DFT results

[PBE+D3(BJ)] orthorhombic ordered In0.75Ga0.25As0.75P0.25 (space group Amm2): mixing energy relative to In3GaP4 and In3GaAs4 in the Amm2 structure = 16.77 meV atom⁻¹